Within r2SCAN ΔSCF on r2SCAN+rVV10 geometries, a C atom (in C9H17N2Zr; bonded to 3 H and N; one of 4 alike) of reacted ZrCp(NMe2)3 (split into C9H17N2Zr (on O and Zn) and C2H6N (on Ga)) on bare amorphous InGaZnO4 (coverage 0.86 per nm²) (remark: not checked against measurements; one small patch, and a learned potential made the glass; other products may be lower) is found to have a core-level C 1s binding-energy shift (relative to C bonded to 3 H and N in gaseous ZrCp(NMe2)3) of 0.64 eV, an initial-state part of the C 1s shift (relative to C bonded to 3 H and N in gaseous ZrCp(NMe2)3) of 1.85 eV and a final-state (screening) part of the C 1s shift (relative to C bonded to 3 H and N in gaseous ZrCp(NMe2)3) of -1.21 eV. A C atom (in C5H9N2, which has no bond to the surface; bonded to 3 H and N; one of 2 alike) of reacted 1,3-dimethylimidazol-2-ylidene (turned into C5H9N2 (with H from the slab, with no bond to the surface)) on amorphous SiO₂ surface at a coverage of 4.1 OH per nm² (coverage 0.69 per nm²) was studied in PBEsol ΔSCF on r2SCAN+rVV10 geometries (remark: not checked against measurements; one small patch, and a learned potential made the glass; the surface is metastable, as it has a lower form; other products may be lower), where its core-level C 1s binding-energy shift (relative to C bonded to 3 H and N in gaseous IMe) equals 0.37 eV. A C atom (in CH3; bonded to 3 H, and to Al of the surface) of reacted InMe3 (split into C2H6In (on O) and CH3 (on Al)) on amorphous Al2O3 with 7.2 OH per nm² (coverage 0.90 per nm²) was studied in PBEsol ΔSCF on r2SCAN+rVV10 geometries (remark: not checked against measurements; one small patch, and a learned potential made the glass; the surface is metastable, as it has a lower form; other products may be lower), where its core-level C 1s binding-energy shift (relative to C bonded to 3 H and In in gaseous InMe3) equals -1.54 eV. Within PBEsol ΔSCF on r2SCAN+rVV10 geometries, a C atom (in C2H6Ga; bonded to 3 H and Ga; one of 2 alike) of reacted GaMe3 (split into C2H6ClGa (with Cl from the slab, with no bond to the surface) and CH3 (on Si)) on Cl–Si(100)(2×1) with one Si–Cl bond per dimer atom (coverage 0.85 per nm²) (remark: not checked against measurements; other products may be lower) is found to have a core-level C 1s binding-energy shift (relative to C bonded to 3 H and Ga in gaseous GaMe3) of -0.44 eV. Within HSE06 ΔSCF on r2SCAN+rVV10 geometries, a C atom (bonded to 3 H and Si; one of 3 alike) of intact adsorbed SiMe3Cl on clean AlN(101̄0) (coverage 1.08 per nm²) (remark: not checked against measurements; at best metastable, as a reacted form is lower) is found to have a core-level C 1s binding-energy shift (relative to C bonded to 3 H and Si in gaseous SiMe3Cl) of -0.43 eV. Within PBEsol ΔSCF on r2SCAN+rVV10 geometries, a C atom (bonded to 3 H and Al; C-Al 1.96 Å) of intact adsorbed AlMe3 on amorphous HfO₂ surface at a coverage of 6.7 OH per nm² (coverage 0.84 per nm²) (remark: not checked against measurements; one small patch, and a learned potential made the glass; a bond of the surface opens) is found to have a core-level C 1s binding-energy shift (relative to C bonded to 3 H and Al in gaseous AlMe3) of -1.73 eV. A C atom (in C4H10Ga; bonded to 3 H and C; one of 2 alike) of reacted GaEt3 (split into C4H10Ga (on O) and C2H5 (on Mo)) on half-monolayer (2×1) phase of O in triply coordinated sites on Mo(110) (coverage 0.89 per nm²) was studied in PBEsol ΔSCF on r2SCAN+rVV10 geometries (remark: not checked against measurements; other products may be lower; the hole is probably overscreened in this small cell), where its core-level C 1s binding-energy shift (relative to C bonded to 3 H and C in gaseous GaEt3, after adding the adsorbate-free surface's work function) equals -0.31 eV. A C atom (bonded to 2 H, O and C) of intact adsorbed EtOH on clean Ru(0001) surface (coverage 0.99 per nm²) was studied in PBEsol ΔSCF on r2SCAN+rVV10 geometries (remark: not checked against measurements), where its core-level C 1s binding-energy shift (relative to C bonded to 2 H, O and C in gaseous EtOH, after adding the adsorbate-free surface's work function) equals -1.00 eV.